First-principles data

| compound | case | method | remark | result |
|---|---|---|---|---|
| the gas-phase reaction Ge(acac)2 + H2O → Ge(OH)(acac) + Hacac | acac: acetylacetonato | CCSD(T)//ωB97M-V | not checked against measurements; the barrier from the reactants' complex may be much higher | ΔH^‡ at 298 K for one step, referenced to isolated reactants 38.5 kJ mol⁻¹ |
| exchange reaction PtCl2(CO)2(g) + BH3(g) → PtHCl(CO)2(g) + BH2Cl(g) | - | PBE0-D3(BJ)//ωB97X-D3(BJ) | not checked against measurements | enthalpy of activation at 298 K (singlet pathway, from separated reactants) -29.5 kJ mol⁻¹ |
| homogeneous gas-phase silylation step AlCl3 + SiH2Cl2 → Al(SiHCl2)Cl2 + HCl | - | r2SCAN-D4//ωB97X-D3(BJ) | not checked against measurements; the saddle lies below the separated products | enthalpy of activation at 298 K (singlet pathway, from separated reactants) 143.4 kJ mol⁻¹ |
| gas-phase reaction Te(NEtMe)2 + NH3 → Te(NH2)(NEtMe) + HNEtMe | - | r2SCAN-D4//PBE0-D3(BJ) | not checked against measurements; the barrier from the reactants' complex may be much higher | ΔH^‡ at 298 K for one step, referenced to isolated reactants 54.3 kJ mol⁻¹ |